divanadium nitride (V₂N) (No. 162), migration of the Re interstitial | r2SCAN (remark: not checked against measurements) | in-plane migration barrier, (001) plane 1.71 eV | upper-bound activation energy for migration in three dimensions 2.46 eV | solution energy at the highest saddle point, relative to bulk Re 7.80 eV
amorphous In-Ga-Zn oxide (In:Ga:Zn = 4:1:1), O atom (bonded to 3 In; 2.71 Å from the defect) at interstitial H (charge -1; as H on metal; nearest metals Ga at 1.6 Å, In at 2.8 Å, In at 3.1 Å, In at 3.3 Å and Ga at 3.3 Å) | r2SCAN (remark: such values missed their lab check; a learned potential made the glass; usually not the lowest form at this charge) | C_Q (e²qQ/h) of ¹⁷O 5.79 MHz | asymmetry ηQ of the quadrupole coupling tensor 0.88
monoclinic zirconium oxide, complex of substitutional N on the O site and substitutional Ta on the Zr site, charge -1, spin 1/2, on the O site with 4 Zr at a mean 2.21 Å, about C1 symmetry, nucleus: Zr with 6 O at 2.07 to 2.32 Å and 1 N at 2.19 Å, 3.26 Å from the atom with the most spin | PBEsol on HSE06 geometries (remark: hardly checked against measurements for such a metal; the isotropic part lacks core polarization) | ⁹¹Zr dipolar hyperfine term T (A∥ = a_iso + 2T) 3.03 MHz
amorphous Ga2O3, Ga atom (bonded to 5 O; 3.94 Å from the defect) at an O vacancy holding one H (charge +1; as H on metal; the missing O was bonded to 3 Ga; nearest metals Ga at 1.9 Å, Ga at 2.0 Å, Ga at 2.4 Å, Ga at 2.8 Å and Ga at 3.6 Å) | LAK on r2SCAN geometries (remark: such values missed their lab check; a learned potential made the glass) | ⁷¹Ga QCC (C_Q) 13.3 MHz
amorphous HfO₂ bearing 6.7 fluorine atoms per square nanometer, surface O atom (bonded to O and 3 Hf; 3.6 Å below the adsorbate-free surface's top heavy atom; one of 2 alike) beside reacted XeF2 (split into Xe (with no bond to the surface) and 2 × F (on Hf)), θ = 0.84 nm⁻² | HSE06 ΔSCF on r2SCAN+rVV10 geometries (remark: its lab check passed, but had no case like this; one small patch, and a learned potential made the glass; the surface is metastable, as it has a lower form; other products may be lower; less sure, as electrons probably drifted into a level that the hole pulls down) | BE(O 1s) relative to E_vac of the surface prior to adsorption (single-line experimental calibration) 538.79 eV | ΔEB(O 1s) relative to the substrate line 3.16 eV
HZO (HfZrO₄) (No. 7), complex of substitutional W on the Hf site and a native O interstitial, polar orthorhombic phase, Hf and Zr in alternate (001) planes, charge +1, spin 1/2, about C1 symmetry, nucleus: Zr with 8 O at 2.13 to 2.46 Å, 4.4 Å from the atom with the most spin | HSE06 (remark: hardly checked against measurements for such a metal; this charge is never the stable one; the isotropic part lacks core polarization) | ⁹¹Zr dipolar hyperfine term T (A∥ = a_iso + 2T) -2.54 MHz
C54-TiSi₂(111) surface step TiCl₄(a) → TiCl₃(a) + Cl(a) (Si-terminated, 8.8 CH₃/nm² preadsorbed), surface cell area 1.36 nm² | harmonic transition-state theory on optB88-vdW//rev-vdW-DF2 (remark: the same calculation in rev-vdW-DF2 missed its lab check on clean surfaces' barriers; the surface itself rearranges; may include a further rebuilding of the surface; may be too fast, as any rise to the separated fragments isn't counted) | log10 γ (reaction probability per gas-phase collision with the surface, no blocking by the layer, 300 °C) -12.1
O vacancy near the interface of amorphous SiO₂ on single-layer MoS₂, 2-coordinated site (all Si) in amorphous SiO₂, 6.1 Å away from interface 1 | HSE06+D3(BJ) (remark: one site in one model; shallow levels aren't counted) | thermodynamically stable charge state for a Fermi energy at the VBM of single-layer MoS₂ 2 e | stable charge state with the Fermi level at the conduction band minimum of monolayer MoS₂ 0.00 e